Calculated properties

formula, system, theory, Cu 3d share of the extra electron's orbital in the relaxed anion [%], N 2p share of the extra electron's orbital in the relaxed anion [%], Cu 4s share of the extra electron's orbital in the relaxed anion [%], root-mean-square radius of the extra electron's orbital in the relaxed anion [Å]
gaseous CuF(NH2), name: amidofluorocopper, ωB97M-V//ωB97X-D3(BJ), 50, 35, 8, 1.4